## 4H-SiC [P63mc], Nb on C's site, 4H polytype, quasi-cubic (k) C site, charge +2, 1 unpaired electron, Nb relaxed off the site
GGA-PBEsol results
remark: from a small supercell, whose images affect the defect strongly
on-site force constant of Nb (softest direction): 15.4 eV/Å²
on-site force constant of Nb (intermediate direction): 20.0 eV/Å²
on-site force constant of Nb (stiffest direction): 34.1 eV/Å²